Calculated properties

When Ti$_{2}$PbBaO$_{6}$ (space group Pmm2) is calculated with DFT (r2SCAN), the ρ$_{calc}$ is 6.862 g/cm3, the mean nearest-neighbor separation is 2.030 Å, the lattice parameter a is 3.929 Å, the cell parameter along the b axis is 7.846 Å, the unit-cell edge length c is 4.210 Å and the average distance from the Ba site to its 8 nearest neighbors is 2.784 Å.
We ran DFT (r2SCAN) on Sr2AgO2Cl (space group R-3m) and found that its ρ$_{calc}$ is 4.358 g/cm3, its mean nearest-neighbor separation is 2.341 Å, its lattice parameter a is 3.988 Å, its unit-cell edge length c is 29.09 Å and its average distance from the Cl site to its 6 nearest neighbors is 3.140 Å.
We ran DFT (r2SCAN) on CsNa2LaI6 (space group R3) and found that its ρ$_{calc}$ is 3.918 g/cm3, its mean nearest-neighbor separation is 3.256 Å, its lattice parameter a is 8.336 Å, its unit-cell edge length c is 22.80 Å and its average distance from the Cs site to its 6 nearest neighbors is 3.882 Å.
We ran DFT (r2SCAN) on Hg$_{2}$Cd$_{2}$BeSe$_{5}$ (space group I$\bar{4}$m2) and found that its ρ$_{calc}$ is 6.458 g/cm3, its mean nearest-neighbor separation is 2.556 Å, its lattice parameter a is 4.152 Å, its unit-cell edge length c is 30.72 Å and its average distance from the Be site to its 4 nearest neighbors is 2.351 Å.
When Ra$_{2}$NaO$_{6}$Br (space group Fm$\bar{3}$m) is calculated with DFT (r2SCAN), the ρ$_{calc}$ is 7.404 g/cm3, the mean nearest-neighbor separation is 2.095 Å, the lattice parameter a is 8.358 Å and the average distance from the Br site to its 6 nearest neighbors is 1.806 Å.
When In3Au6BiSb2 (space group P1) is calculated with DFT (r2SCAN), the ρ$_{calc}$ is 12.21 g/cm3, the mean nearest-neighbor separation is 2.835 Å, the lattice parameter a is 5.717 Å, the cell parameter along the b axis is 6.855 Å, the unit-cell edge length c is 7.304 Å and the average distance from Sb to its 6 nearest neighbors is 2.879 Å.
When GaAuSSe (space group R3m) is calculated with r²SCAN+D3(BJ), the ρ$_{calc}$ is 6.640 g/cm3, the mean nearest-neighbor separation is 2.422 Å, the lattice parameter a is 3.945 Å, the unit-cell edge length c is 42.05 Å and the average distance from the Au site to its 4 nearest neighbors is 2.409 Å.
We ran rVV10 on Au2Br3Cl (space group Pm) and found that its ρ$_{calc}$ is 6.512 g/cm3, its mean nearest-neighbor separation is 2.582 Å, its lattice parameter a is 6.809 Å, its cell parameter along the b axis is 3.792 Å, its unit-cell edge length c is 7.209 Å and its β (conventional cell) is 113.5 deg.
We ran DFT (r2SCAN) on Ba4PTe2I (space group I4/mmm) and found that its ρ$_{calc}$ is 4.700 g/cm3, its mean nearest-neighbor separation is 3.342 Å, its lattice parameter a is 6.949 Å, its unit-cell edge length c is 14.08 Å and its average distance from the P site to its 6 nearest neighbors is 3.351 Å.
We ran DFT (r2SCAN) on SnGaInCdAs$_{4}$ (space group I$\bar{4}$) and found that its ρ$_{calc}$ is 5.526 g/cm3, its mean nearest-neighbor separation is 2.534 Å, its lattice parameter a is 6.011 Å, its unit-cell edge length c is 11.90 Å, its average distance from In to its 4 nearest neighbors is 2.656 Å and its average distance from Ga to its 4 nearest neighbors is 2.472 Å.
When AlNiNb (space group F$\bar{4}$3m) is calculated with DFT (r2SCAN), the ρ$_{calc}$ is 6.253 g/cm3, the mean nearest-neighbor separation is 2.488 Å, the lattice parameter a is 5.746 Å and the average distance from the Al site to its 4 nearest neighbors is 2.488 Å.
We ran DFT (r2SCAN) on NbTaZn$_{4}$N$_{6}$ (space group Cm) and found that its ρ$_{calc}$ is 6.820 g/cm3, its mean nearest-neighbor separation is 1.957 Å, its lattice parameter a is 5.738 Å, its cell parameter along the b axis is 9.790 Å, its unit-cell edge length c is 5.369 Å and its β (conventional cell) is 90.03 deg.